DFT results

With r2SCAN+rVV10, we obtain for BaCaCuAl in R3m a resistivity times mean free path along worst axis of 38.9 ×10⁻¹⁶ Ω m² and a spin polarisation of current of -7 %.